Calculated properties

Formula, Symmetry, System, Method, Remark, Result
glassy Na2Si2O5, -, "one He atom, at one cell's lowest site, centred 2.87 Å from the nearest atom of the undisturbed glass, closest contact He to Na 2.87 Å, at rest", r2SCAN+rVV10, a learned potential made the glass, Bader charge of He -0.01 e; largest displacement of an atom of the glass 0.03 Å; strain energy of the glass 0.00 eV
an extra He atom in amorphous Ta36Si14N50, -, "in one cell, at the highest saddle of the easiest endless path, with nearby atoms Si 1.85, N 1.93, N 2.03, Si 2.11, Ta 2.63, Ta 2.69 Å away", DFT-r2SCAN, a learned potential made the glass, Bader charge of He -0.10 e; rough partial volume of He 6.1 Å³; largest displacement of a host atom (one of N) 0.40 Å
Ni2Si, Pnma, "He trapped at a vacancy of Si, He next to 10 Ni", DFT-r2SCAN, -, Bader charge of He -0.10 e; Bader volume of He 4.9 Å³